First-principles data

Calculations on AgHg₂PO₄ (Pbam) with r2SCAN yield a mode-averaged longitudinal polar-optical phonon energy of 38 meV, a high-frequency relative permittivity used in polaron modelling of 4.75 and a static dielectric constant used in the polaron calculation of 12.0.